DFT results

According to HSE06 on r²SCAN geometries, a Ga atom (with a share of the trapped electrons; neighbours O at 1.84, 1.91 and 2.00 Å; nearest metal Ga at 2.52 Å; 1.21 Å from the defect) at an O vacancy (charge 0; the missing O was bonded to 2 Ga and 1 Zn; nearest metals Ga at 1.2 Å, Ga at 1.6 Å, Zn at 2.5 Å, Ga at 3.1 Å and Ga at 3.3 Å) in amorphous Ga-Zn oxide (Ga:Zn = 5:1) (remark: such values missed their lab check; a learned potential made the glass; the sign means little, as η is near 1) has a quadrupole coupling C_Q of ⁷¹Ga of 26.3 MHz and a field-gradient asymmetry η of 0.90.